1. Sc2MgPd (P4/mmm): DFT-r2SCAN electrons per atom (filled shells, Sc 3d) 1.9, band centre from the Fermi level (filled shells, Sc 3d) -1.66 eV, electrons per atom (filled shells, Pd 4d) 9.3, band centre from the Fermi level (filled shells, Pd 4d) -3.72 eV
2. Ag$_{2}$ScInS$_{4}$ (I$\bar{4}$, #82): DFT-r2SCAN electrons per atom (filled shells, Ag 4d) 9.8, band centre from the valence band top (filled shells, Ag 4d) -2.60 eV, electrons per atom (filled shells, Sc 3d) 1.6, electrons per atom (filled shells, In 5s) 0.9, band centre from the valence band top (filled shells, In 5s) -6.62 eV, electrons per atom (filled shells, In 5p) 1.5
3. AgCo$_{3}$Pd$_{2}$Se$_{8}$ (R3m, #160): DFT-r2SCAN electrons per atom (filled shells, Ag 4d) 9.7, band centre from the Fermi level (filled shells, Ag 4d) -4.52 eV, electrons per atom (filled shells, Co 3d) 7.7, band centre from the Fermi level (filled shells, Co 3d) -1.79 eV, electrons per atom (filled shells, Pd 4d) 9.0, band centre from the Fermi level (filled shells, Pd 4d) -3.18 eV
4. Rb$_{3}$BaMg$_{2}$Cl$_{9}$ (P$\bar{3}$m1, #164): r2SCAN+rVV10 electrons per atom (filled shells, Rb 4p) 6.0, band centre from the valence band top (filled shells, Rb 4p) -8.76 eV, electrons per atom (filled shells, Ba 5p) 6.0, band centre from the valence band top (filled shells, Ba 5p) -10.46 eV, electrons per atom (filled shells, Cl 3p) 5.8, band centre from the valence band top (filled shells, Cl 3p) -1.17 eV
5. Sr$_{6}$Sb$_{2}$N (P2$_{1}$/c, #14): r2SCAN+rVV10 electrons per atom (filled shells, Sb 5s) 1.8, band centre from the Fermi level (filled shells, Sb 5s) -9.91 eV, electrons per atom (filled shells, Sb 5p) 4.9, band centre from the Fermi level (filled shells, Sb 5p) -3.12 eV, electrons per atom (filled shells, N 2p) 4.9, band centre from the Fermi level (filled shells, N 2p) -3.23 eV
6. Sc4MgPdGa2 (R-3m): DFT-r2SCAN electrons per atom (filled shells, Ga 4p) 3.0, band centre from the Fermi level (filled shells, Ga 4p) -2.32 eV
7. La$_{6}$ZnSb$_{15}$ (Imm2, #44): r2SCAN+rVV10 electrons per atom (filled shells, La 5d) 2.1, band centre from the Fermi level (filled shells, La 5d) -2.44 eV, electrons per atom (filled shells, La 4f) 0.2, band centre from the Fermi level (filled shells, La 4f) -1.37 eV, electrons per atom (filled shells, Zn 3d) 10, band centre from the Fermi level (filled shells, Zn 3d) -7.63 eV
8. HfTi$_{5}$Pd$_{6}$ (Cmmm, #65): DFT-r2SCAN electrons per atom (filled shells, Hf 5d) 3.0, band centre from the Fermi level (filled shells, Hf 5d) -2.63 eV, electrons per atom (filled shells, Ti 3d) 2.8, band centre from the Fermi level (filled shells, Ti 3d) -1.75 eV, electrons per atom (filled shells, Pd 4d) 9.2, band centre from the Fermi level (filled shells, Pd 4d) -3.85 eV